hydroxylated (-111) surface of monoclinic ZrO2 with 4.5 bridging OH groups per nm², Si atom (bonded to 3 O and C, and to O of the surface) of intact adsorbed Si(nPr)(OMe)3, adsorption density 0.75 nm⁻² by r2SCAN ΔSCF on r2SCAN+rVV10 geometries (remark: its lab check passed, but had no case like this; a bond of the surface opens) => core-level Si 2p3/2 binding energy (from the vacuum level of the adsorbate-free surface, calibrated to one measured line) 107.26 eV